First-principles data

With DFT-LDA, we obtain for the (101̄0) face of Ni₂Ge [P6₃/mmc] (slab thickness = 13.8 Å) a D(E) averaged from about 0.2 eV below to about 0.2 eV above E_F of 0.672 states/eV per atom.
Calculations on RuFeCTe [Pmn2₁] with PBE+D3(BJ) yield a D(E) averaged from about 0.2 eV below to about 0.2 eV above E_F of 0.862 states/eV per atom, a spin polarization P close to the Fermi level of -31.15 % and a largest atomic spin magnetic moment of 1.295 μ_B.